formula	symmetry	system	expt.	method	remark	result
TaNbN2	Imm2	neutral Ta vacancy, 32-atom cell, from the pure elements	-	SevenNet-l3i5 (machine-learned potential)	-	E_form 3.46 eV
Ni2GeSi(010) surface	Pmc21	16.8 Å slab	-	MACE-MPA-0 (machine-learned potential)	-	E_surf 1.86 J m-2
TiW	Cmmm	(100) surface, 11.0 Å film	-	DFT-PBE	-	electronic density of states near the Fermi level (within about 0.2 eV) 1.275 states/eV per atom
Y2Sc2InN5(100) surface	C2/m	18.8 Å slab	-	PET-OMat-S+D3(BJ) (machine-learned potential)	-	E_surf 2.99 J m-2
CdCl2	P-4m2	sheet, 3 layers	-	PBE+D3(BJ)	-	average electron effective mass 0.42 m₀
AgCrS2	R3m	neutral S vacancy (6-fold site), 28-atom cell	-	DFT-PBEsol	-	average outward relaxation of the first-neighbor shell around the defect -0.193 Å; largest displacement of a host atom 0.448 Å
HAlO2	Cmc21	sheet, 1 layer	-	MACE-MPA-0+D3(BJ) (machine-learned potential)	-	cleaving energy 1.07 J m-2
In	-	(0001) film, about 14 Å thick	-	DFT (LDA)	-	work function 4.15 eV
SnSiGe2	P-4m2	neutral antisite tin on the silicon sublattice (Sn_Si), 32-atom supercell, referenced to the pure elements	-	MACE-MPA-0 (machine-learned potential)	-	E_form -0.11 eV
Zr3N4	I41/amd	silicon replacing nitrogen (Si_N), 1/16 substitution	-	AM05	doubtful: it includes the strain energy of another functional's geometry	substitution energy E_sub 4.56 eV
Nb3VN4	P-6m2	-	-	DFT-PBE	-	electronic density of states near the Fermi level (within about 0.4 eV) 0.304 states/eV per atom
GeSi5	Pm	gallium replacing silicon (Ga_Si) (site 1 of 10), Ga doping level: 2.5%	-	DFT-PBEsol	-	unit cell dimension a 6.707 Å; unit-cell parameter b 3.878 Å; c lattice constant 9.513 Å; mean distance between the dopant and its 4 nearest neighbours 2.406 Å; volumetric strain based on volume per atom 0.340 %
Sc3In2N5	C2/m	(100) surface, 4.6 Å film	-	DFT-PBEsol	-	average nearest-neighbour interatomic distance 2.120 Å; separation of the film's two opposite outermost atomic planes 3.505 Å; shortest interatomic distance 2.036 Å
PtNiGeSi(100) surface	Pmn21	7.1 Å slab	-	DFT-PBEsol	-	average nearest-neighbour interatomic distance 2.329 Å; separation of the film's two opposite outermost atomic planes 5.459 Å; shortest interatomic distance 2.255 Å
Ti2VN3	I4/mmm	(110) surface, 8.3 Å film	-	PET-OMat-S (machine-learned potential)	-	E_surf 0.98 J m-2
Sc4AlGaN6(010) surface	C2/m	4.6 Å slab	-	DFT-r2SCAN	-	average nearest-neighbour interatomic distance 2.095 Å; separation of the film's two opposite outermost atomic planes 2.893 Å; shortest interatomic distance 2.065 Å
Ru3Ga	P63/mmc	-	-	DFT-PBE	-	electronic density of states near the Fermi level (within about 0.2 eV) 1.429 states/eV per atom
GeCrTe3	-	2D slab	-	PW91	-	highest spin moment of any atom 3.433 μB
W2V2S5Te3	Cm	neutral sulfur vacancy (Vac_S) (site 2 of 5), supercell of 24 atoms	-	PBE+D3(BJ)	-	average outward relaxation of the first-neighbor shell around the defect 0.095 Å; largest displacement of a host atom 0.165 Å
Ru2B3	P63/mmc	neutral Ru vacancy, 40-atom cell, B-rich	-	PET-OMAD-S (machine-learned potential)	-	E_form 3.05 eV
InGaAlAs3	P3m1	-	-	MACE-MPA-0+D3(BJ) (machine-learned potential)	without LO-TO splitting	ω_max(Γ) 349 1/cm
WTe2	-	Sb substituting for Te in a sheet, under +1% of biaxial strain in its plane, 12.5% Sb	-	DFT-PBEsol	-	total spin magnetic moment of the cell 0.923 μB; highest spin moment of any atom 0.116 μB
ZrTe5	-	neutral tellurium vacancy (V_Te) (next to 1 Te and 2 Zr) in a sheet, supercell of 36 atoms	-	DFT-PBE	doubtful: the k-points may have missed a band edge, or a crossing of bands	electron affinity 4.50 eV
InGaO3	Cm	Hg substituting for In (6-fold site), 1 in 6	-	DFT-PBEsol	-	substitution energy E_sub 4.64 eV
NbW(100) surface	Cmmm	8.0 Å slab	-	WC	-	electronic density of states near the Fermi level (within about 0.2 eV) 1.011 states/eV per atom
In3Ga2As5	Cm	-	-	PET-OMAD-S (machine-learned potential)	-	formation energy from the elements -0.23 eV atom⁻¹
GeBi2Sb2Te7	P3m1	tin replacing antimony (Sn_Sb) (site 2 of 2), 1/6 substitution	-	rev-vdW-DF2	-	unit cell dimension a 4.338 Å; c lattice constant 23.73 Å; mean distance between the dopant and its 6 nearest neighbours 3.142 Å; volumetric strain based on volume per atom -0.288 %
Al3In(100) surface	I4/mmm	4.2 Å slab	-	DFT-PBEsol	-	work function 4.39 eV
Ba3SrSi8	R32	-	-	PET-MAD-S 1.6 (machine-learned potential)	-	mean atomic volume 24.8 Å³/atom
TiWO5	Pmn21	(100) surface, 7.6 Å film	-	DFT-r2SCAN	-	ionization energy 7.32 eV
KNa2Cl3	Immm	-	-	WC	-	mean atomic volume 25.3 Å³/atom
wurtzite CdTe(11-20) surface	-	9.2 Å slab	CdTe (phase not stated): ionisation energy 5.78 eV (p-type, quoted as hole affinity)	DFT-PBE	-	ionization energy 5.35 eV